Sr2Pd4SnGe3 in P-4m2 / r2SCAN / partial DOS of Sr 4d states at E_F per eV and Sr atom 0.42 / partial DOS of Pd 4d states at E_F per eV and Pd atom 0.28 / partial DOS of Sn 5s states at E_F per eV and Sn atom 0.057 / partial DOS of Sn 5p states at E_F per eV and Sn atom 0.42 / partial DOS of Ge 4s states at E_F per eV and Ge atom 0.046 / partial DOS of Ge 4p states at E_F per eV and Ge atom 0.56
Y₂Ti₄Co₃N₃ in No. 15 / r2SCAN / partial DOS of Y 4d states at E_F per eV and Y atom 0.50 / partial DOS of Ti 3d states at E_F per eV and Ti atom 0.74 / partial DOS of Co 3d states at E_F per eV and Co atom 0.83 / partial DOS of N 2p states at E_F per eV and N atom 0.087
Ti₂Fe₃Sb₂ in No. 160 / r2SCAN / partial DOS of Ti 3d states at E_F per eV and Ti atom 0.18 / partial DOS of Fe 3d states at E_F per eV and Fe atom 0.28 / partial DOS of Sb 5s states at E_F per eV and Sb atom 0.003 / partial DOS of Sb 5p states at E_F per eV and Sb atom 0.043
La3GaO in Pm-3m / r2SCAN+rVV10 / partial DOS of La 5d states at E_F per eV and La atom 0.68 / partial DOS of La 4f states at E_F per eV and La atom 0.12 / partial DOS of Ga 4s states at E_F per eV and Ga atom 0.011 / partial DOS of Ga 4p states at E_F per eV and Ga atom 0.13 / partial DOS of O 2p states at E_F per eV and O atom 0.028
InAl₂Ge₂ in No. 164 / r2SCAN / partial DOS of In 5s states at E_F per eV and In atom 0.30 / partial DOS of In 5p states at E_F per eV and In atom 0.11 / partial DOS of Al 3p states at E_F per eV and Al atom 0.16 / partial DOS of Ge 4s states at E_F per eV and Ge atom 0.048 / partial DOS of Ge 4p states at E_F per eV and Ge atom 0.38
La₂Pt₂Ag₃ in No. 12 / r2SCAN / partial DOS of La 5d states at E_F per eV and La atom 0.65 / partial DOS of La 4f states at E_F per eV and La atom 0.071 / partial DOS of Pt 5d states at E_F per eV and Pt atom 0.18 / partial DOS of Ag 4d states at E_F per eV and Ag atom 0.040
BaCo₂Ga₆Al₃ in No. 191 / r2SCAN / partial DOS of Ba 5d states at E_F per eV and Ba atom 0.15 / partial DOS of Co 3d states at E_F per eV and Co atom 0.19 / partial DOS of Ga 4s states at E_F per eV and Ga atom 0.007 / partial DOS of Ga 4p states at E_F per eV and Ga atom 0.10 / partial DOS of Al 3p states at E_F per eV and Al atom 0.050
Sr₂MnPt₄Ga₃ in No. 115 / r2SCAN / partial DOS of Sr 4d states at E_F per eV and Sr atom 0.38 / partial DOS of Mn 3d states at E_F per eV and Mn atom 0.33 / partial DOS of Pt 5d states at E_F per eV and Pt atom 0.29 / partial DOS of Ga 4s states at E_F per eV and Ga atom 0.082 / partial DOS of Ga 4p states at E_F per eV and Ga atom 0.51
SrRhSb2 in Cmcm / r2SCAN+rVV10 / partial DOS of Sr 4d states at E_F per eV and Sr atom 0.25 / partial DOS of Rh 4d states at E_F per eV and Rh atom 0.72 / partial DOS of Sb 5s states at E_F per eV and Sb atom 0.090 / partial DOS of Sb 5p states at E_F per eV and Sb atom 0.37
Sb₁₆Se₃ in No. 166 / r2SCAN+rVV10 / partial DOS of Sb 5s states at E_F per eV and Sb atom 0.016 / partial DOS of Sb 5p states at E_F per eV and Sb atom 0.090 / partial DOS of Se 4p states at E_F per eV and Se atom 0.050
CeAc₃N₄ in No. 31 / r2SCAN / partial DOS of Ce 5d states at E_F per eV and Ce atom 0.045 / partial DOS of Ce 4f states at E_F per eV and Ce atom 2.43 / partial DOS of Ac 6d states at E_F per eV and Ac atom 0.091 / partial DOS of Ac 5f states at E_F per eV and Ac atom 0.017 / partial DOS of N 2p states at E_F per eV and N atom 0.015
Ba₃Au₂As₄ in No. 12 / r2SCAN+rVV10 / partial DOS of Ba 5d states at E_F per eV and Ba atom 0.040 / partial DOS of Au 5d states at E_F per eV and Au atom 0.030 / partial DOS of As 4s states at E_F per eV and As atom 0.010 / partial DOS of As 4p states at E_F per eV and As atom 0.13
ordered W₀.₃₁₂₅Mo₀.₆₈₇₅ in No. 6 / r2SCAN / partial DOS of W 5d states at E_F per eV and W atom 0.40 / partial DOS of Mo 4d states at E_F per eV and Mo atom 0.49
Sr₂Ir₃AgSb₄ in No. 115 / r2SCAN / partial DOS of Sr 4d states at E_F per eV and Sr atom 0.34 / partial DOS of Ir 5d states at E_F per eV and Ir atom 0.66 / partial DOS of Ag 4d states at E_F per eV and Ag atom 0.094 / partial DOS of Sb 5s states at E_F per eV and Sb atom 0.037 / partial DOS of Sb 5p states at E_F per eV and Sb atom 0.38
CoPd12Cu6 in R-3 / r2SCAN / partial DOS of Co 3d states at E_F per eV and Co atom 0.46 / partial DOS of Pd 4d states at E_F per eV and Pd atom 0.96 / partial DOS of Cu 3d states at E_F per eV and Cu atom 0.23
Sc3InO in Cmcm / r2SCAN / partial DOS of Sc 3d states at E_F per eV and Sc atom 0.89 / partial DOS of In 5s states at E_F per eV and In atom 0.017 / partial DOS of In 5p states at E_F per eV and In atom 0.17 / partial DOS of O 2p states at E_F per eV and O atom 0.021
Mg₄PdAg₂Au in No. 166 / r2SCAN / partial DOS of Pd 4d states at E_F per eV and Pd atom 0.12 / partial DOS of Ag 4d states at E_F per eV and Ag atom 0.024 / partial DOS of Au 5d states at E_F per eV and Au atom 0.040
Ca3Pd9AuB2 in P-3m1 / r2SCAN / partial DOS of Ca 3d states at E_F per eV and Ca atom 0.18 / partial DOS of Pd 4d states at E_F per eV and Pd atom 0.12 / partial DOS of Au 5d states at E_F per eV and Au atom 0.074 / partial DOS of B 2p states at E_F per eV and B atom 0.34
Ti₄GaSi₇ in No. 119 / r2SCAN / partial DOS of Ti 3d states at E_F per eV and Ti atom 0.57 / partial DOS of Ga 4s states at E_F per eV and Ga atom 0.005 / partial DOS of Ga 4p states at E_F per eV and Ga atom 0.059 / partial DOS of Si 3p states at E_F per eV and Si atom 0.080
Nb₅Si₂P in No. 140 / r2SCAN / partial DOS of Nb 4d states at E_F per eV and Nb atom 0.73 / partial DOS of Si 3p states at E_F per eV and Si atom 0.11 / partial DOS of P 3p states at E_F per eV and P atom 0.090
ZrFe₆Al₆ in No. 71 / r2SCAN / partial DOS of Zr 4d states at E_F per eV and Zr atom 0.62 / partial DOS of Fe 3d states at E_F per eV and Fe atom 0.65 / partial DOS of Al 3p states at E_F per eV and Al atom 0.15
NiCu in Pmma / r2SCAN / partial DOS of Ni 3d states at E_F per eV and Ni atom 1.18 / partial DOS of Cu 3d states at E_F per eV and Cu atom 0.21
Cu₄Au₄Zn₃ in No. 71 / r2SCAN / partial DOS of Cu 3d states at E_F per eV and Cu atom 0.090 / partial DOS of Au 5d states at E_F per eV and Au atom 0.068 / partial DOS of Zn 3d states at E_F per eV and Zn atom 0.007
Sn in Pm-3m / r2SCAN / partial DOS of Sn 5s states at E_F per eV and Sn atom 0.072 / partial DOS of Sn 5p states at E_F per eV and Sn atom 0.46